First-principles data

Within r²SCAN, orthorhombic Ta$_3$Si [Pnma, #62] is found to have a net magnetic moment μ of 0.00 Bohr magnetons per atom.
Within r²SCAN, orthorhombic ZrO$_2$ [Pnma, #62] is found to have a net magnetic moment μ of 0.00 Bohr magnetons per atom.
Hf5In2B8 [P-6m2] was studied in PBEsol, where its net magnetic moment μ equals 0.00 Bohr magnetons per atom.
cubic CdAl$_6$As$_4$Se$_4$ [F-43m, #216] was studied in r2SCAN+rVV10, where its net magnetic moment μ equals 0.00 Bohr magnetons per atom.
cubic KBiTeS [F-43m, #216] was studied in r2SCAN+rVV10, where its net magnetic moment μ equals 0.00 Bohr magnetons per atom.
Within r²SCAN, trigonal KSr$_4$P$_2$I$_3$ [P-3m1, #164] is found to have a net magnetic moment μ of 0.00 Bohr magnetons per atom.
hexagonal GaAl$_2$Se$_3$ [P6$_3$/mcm, #193] was studied in r2SCAN+D4, where its net magnetic moment μ equals 0.00 Bohr magnetons per atom.
tetragonal La$_2$RhO$_4$ [I4/mmm, #139] was studied in r²SCAN, where its net magnetic moment μ equals 0.00 Bohr magnetons per atom.
Within r²SCAN, tetragonal Hf$_2$Zr$_4$Ru$_7$Ag$_2$ [I4/mmm, #139] is found to have a net magnetic moment μ of 0.00 Bohr magnetons per atom.
As measured, Co0.1Ni0.9 (alloy, fcc, Fm-3m) has a saturation moment per atom of 0.712 μB (298 K). monoclinic CoNi$_9$ [P2$_1$, #4] was studied in r²SCAN, where its net magnetic moment μ equals 0.84 Bohr magnetons per atom.
rhombohedral LaNiO$_3$ [R-3, #148] was studied in HSE06 (remark: the magnetic order is undecided), where its net magnetic moment μ equals 0.00 Bohr magnetons per atom.
Within r²SCAN, CdSiP2 [I-42d] is found to have a net magnetic moment μ of 0.00 Bohr magnetons per atom.
Within r²SCAN, orthorhombic CaTa$_2$O$_4$ [Cmcm, #63] is found to have a net magnetic moment μ of 0.00 Bohr magnetons per atom.
orthorhombic CaPd$_2$O$_5$ [Cmcm, #63] was studied in r²SCAN, where its net magnetic moment μ equals 0.00 Bohr magnetons per atom.
monoclinic CdIn$_{39}$Bi$_{39}$O [Pm, #6] was studied in r2SCAN+rVV10, where its net magnetic moment μ equals 0.00 Bohr magnetons per atom.
TlY3O6 [Ia-3] was studied in HSE06, where its net magnetic moment μ equals 0.00 Bohr magnetons per atom.
Within r²SCAN, TbB3O6 [C2/c] (remark: 4f moments left out) is found to have a net magnetic moment μ of 0.00 Bohr magnetons per atom.
Within r²SCAN, hexagonal Zn$_3$Sc$_2$N$_4$ [P6$_3$/mmc, #194] is found to have a net magnetic moment μ of 0.00 Bohr magnetons per atom.
Within r²SCAN, tetragonal Nb$_5$In [P4/mmm, #123] is found to have a net magnetic moment μ of 0.00 Bohr magnetons per atom.
orthorhombic BiNb$_2$O$_6$ [Pnma, #62] was studied in r²SCAN (remark: the magnetic order is undecided), where its net magnetic moment μ equals 0.11 Bohr magnetons per atom.
hexagonal SnTa$_3$S$_6$ [P6$_3$/mcm, #193] was studied in r²SCAN, where its net magnetic moment μ equals 0.00 Bohr magnetons per atom.
orthorhombic Li$_5$Mo$_7$N$_{12}$ [Cmc2$_1$, #36] was studied in r²SCAN, where its net magnetic moment μ equals 0.00 Bohr magnetons per atom.
rhombohedral CuNiF$_6$ [R-3, #148] was studied in r2SCAN+U+rVV10, where its net magnetic moment μ equals 0.12 Bohr magnetons per atom.
monoclinic Cs$_4$Mn$_{15}$S$_{21}$ [C2/m, #12] was studied in r²SCAN, where its net magnetic moment μ equals 0.00 Bohr magnetons per atom.